Calculated properties

Within harmonic transition-state theory on RPBE//rev-vdW-DF2, the AlCl2I* → AlClI* + Cl* step on a η2-CuAl(001) slab with Al/Cu termination, Miller indices referred to axes b < c < a (remark: the saddle is mainly another motion than the bond's breaking) is found to have a decadic logarithm of the forward rate coefficient in s⁻¹ at 200 °C of 8.9, a decadic logarithm of the forward rate coefficient in s⁻¹ at 300 °C of 9.7, a decadic logarithm of the forward rate coefficient in s⁻¹ at 400 °C of 10.3, a log10(k_rev/s⁻¹) at 300 °C, per site at unit coverages of 10.2 and a log10 γ at 300 °C, γ = reaction probability per gas-surface collision of 0.0. the dissociation of adsorbed NH into adsorbed H and N on NH-covered Ir(211) (precoverage 9.1 nm⁻²) (slab cell with a surface area of 1.09 nm²) was studied in harmonic transition-state theory on optB88-vdW//rev-vdW-DF2 (remark: the same calculation in rev-vdW-DF2 missed its lab check on clean surfaces' barriers; the barrier may be too high, as the path starts above the reactants' lowest state; the layer rearranges into a higher form than its reference, and a lower one may exist), where its decadic logarithm of the forward rate coefficient in s⁻¹ at 200 °C equals 2.5, its decadic logarithm of the forward rate coefficient in s⁻¹ at 300 °C equals 4.4 and its decadic logarithm of the forward rate coefficient in s⁻¹ at 400 °C equals 5.8. the reaction MoOCl4* → MoOCl3* + Cl* on Si-terminated tetragonal MoSi2(112) precovered with 6.5 Cl per nm² (1.24 nm² cell) was studied in harmonic transition-state theory on optB88-vdW//rev-vdW-DF2 (remark: the same calculation in rev-vdW-DF2 missed its lab check on clean surfaces' barriers; the surface itself rearranges; the layer rearranges into a higher form than its reference, and a lower one may exist; an adsorbed state may be short-lived; the saddle has no imaginary mode on a rigid slab; may include a further rebuilding of the surface; may be too fast, as any rise to the separated fragments isn't counted), where its decadic logarithm of the forward rate coefficient in s⁻¹ at 200 °C equals 1.3, its decadic logarithm of the forward rate coefficient in s⁻¹ at 300 °C equals 2.8 and its decadic logarithm of the forward rate coefficient in s⁻¹ at 400 °C equals 3.9. Within harmonic transition-state theory on optB88-vdW//rev-vdW-DF2, Ru(CO)4(ads) → Ru(CO)3(ads) + CO(ads) on O-covered Ru(0001), initial O coverage 5.9 atoms nm⁻² (slab cell with a surface area of 1.02 nm²) (remark: the same calculation in rev-vdW-DF2 missed its lab check on clean surfaces' barriers; the layer rearranges into a higher form than its reference, and a lower one may exist; may be too fast, as any rise to the separated fragments isn't counted) is found to have a decadic logarithm of the forward rate coefficient in s⁻¹ at 200 °C of 10.5, a decadic logarithm of the forward rate coefficient in s⁻¹ at 300 °C of 10.9, a decadic logarithm of the forward rate coefficient in s⁻¹ at 400 °C of 11.1 and a log10 γ (reaction probability per gas-phase collision with the surface, no blocking by the layer, 300 °C) of 0.0.